Simulation summary

electron-impact cracking of Sn(SiCl₃)Cl₃ gas to Sn(SiCl₃)Cl₂⁺ + Cl + 2e⁻ was studied in ωB97M-V//ωB97X-D3(BJ) (remark: not checked against measurements), where its E_th (thermochemical, 0 K) equals 11.41 eV. Within r²SCAN-D4//ωB97X-D3(BJ), the gas-phase dissociative electron attachment e⁻ + SnEtCl3 → SnEtCl2 + Cl⁻ (remark: not checked against measurements) is found to have an E_th (thermochemical, 0 K) of 0.08 eV. Within CCSD(T)//ωB97X-D3(BJ), the gas-phase dissociative electron attachment e⁻ + Mo(NH2)3 → Mo(NH2)2 + NH2⁻ (remark: not checked against measurements) is found to have an E_th (thermochemical, 0 K) of 2.86 eV. electron-impact ion-pair formation from gas-phase COBr giving CO⁺ and Br⁻ was studied in ωB97M-V//ωB97X-D3(BJ) (remark: not checked against measurements), where its E_th (thermochemical, 0 K) equals 10.83 eV. the gas-phase ion-pair formation e⁻ + CCl2BrI → CCl2I⁺ + Br⁻ + e⁻ was studied in r²SCAN-D4//ωB97X-D3(BJ) (remark: not checked against measurements), where its E_th (thermochemical, 0 K) equals 6.52 eV. Within ωB97M-V//ωB97X-D3(BJ), the gas-phase dissociative ionization e⁻ + In(OiPr)2 → In(OiPr) + OiPr⁺ (rearranged) + 2 e⁻ (remark: not checked against measurements) is found to have an E_th (thermochemical, 0 K) of 6.79 eV. the gas-phase dissociative ionization e⁻ + CFClI → CClI⁺ + F + 2 e⁻ was studied in B2GP-PLYP-D3(BJ)//ωB97X-D3(BJ) (remark: not checked against measurements), where its E_th (thermochemical, 0 K) equals 12.70 eV. Within ωB97M-V//ωB97X-D3(BJ), the gas-phase dissociative ionization e⁻ + EtOH → CH2OH + CH3⁺ + 2 e⁻ (parent molecule: ethanol) is found to have an E_th (thermochemical, 0 K) of 13.41 eV.